Calculated properties

ordered CdS₀.₅Se₀.₅ (Pm), Liᵢ⁰ defect, 24-atom cell, from the pure elements by DFT (PBEsol) => defect formation energy -0.4 eV
Mo1 Nb1 P3 Ta1 (P3m1), W(Ta) defect, 1 in 4 by TASK => density of states within about 0.4 eV of the Fermi level 0.344 states/eV per atom
Cu4Al4Te3SeS4 (P1) by HSE12 => theoretical band gap 2.5 eV
Pt5 Rh3 (I4/mmm) by r2SCAN meta-GGA => lattice constant a 5.505 Å, lattice constant c 7.762 Å
Co7Pt (Fm-3m) by PET-OMat-S (machine-learned potential) => volume 12 Å³/atom
ordered InP₀.₃₇₅As₀.₆₂₅ (Cm), Pb(In) defect (site 6 of 6), 1 in 16 by SevenNet-0 (machine-learned potential) => substitution energy 0.7 eV
Cu1 Te2 Ti6 (P-62m), (10-10) surface plane, 6.1 Å film by HISS (remark: doubtful: it includes the strain energy of another functional's geometry) => surface energy 1.5 J/m2
Pt14 V1 Zn1 (P4/mmm), Oᵢ⁰ defect, 32-atom cell by DFT (PBEsol) => density of states within about 0.4 eV of the Fermi level 1.008 states/eV per atom
PuSb (Fm-3m) by PBEsol+SOC => density of states within about 0.4 eV of the Fermi level 2.700 states/eV per atom, largest spin moment on one atom 4.626 μB, largest orbital moment on one atom, in size 3.002 μB; vs measured: ordered moment = 0.75 μB (NaCl type, for Pu, ferromagnetic phase)
Mo4 Ta4 W3 (C2/m) by DFT (PBEsol) => lowest optical phonon at the zone centre (negative if imaginary) 62.51 cm⁻¹
C3 Nb2 V2 (C2/m) by HSE03 => density of states within about 0.2 eV of the Fermi level 0.419 states/eV per atom
As1 C2 Sn1 Zr4 (P-6m2), P(As) defect, 1 in 4 by r2SCAN meta-GGA => lattice constant a 3.431 Å, lattice constant c 13.53 Å, mean distance from the doped site to its 6 nearest neighbours 2.704 Å, change in volume per atom -0.472 %